DFT results

Task: estimate the LAK on r²SCAN geometries result for an In atom (neighbours O at 2.10, 2.13, 2.16, 2.17 and 2.47 Å; nearest metal Ga at 2.96 Å; 2.15 Å from the defect) with the most spin in its sphere at an O vacancy with one H 2.9 Å away (charge 0; as H on metal; the missing O was bonded to 3 In and 1 Ga; the metals nearest to the vacant site are In at 1.8 Å, In at 2.2 Å, Ga at 2.2 Å, In at 3.4 Å and In at 3.6 Å) in amorphous InGaZnO4 (remark: a learned potential made the glass; it may ionize in a larger cell; this form is never the stable one in HSE06).
Answer: net s spin on the atom (in its PAW sphere) 0.064 electrons, net p spin on the atom (in its PAW sphere) 0.049 electrons and net d spin on the atom (in its PAW sphere) 0.011 electrons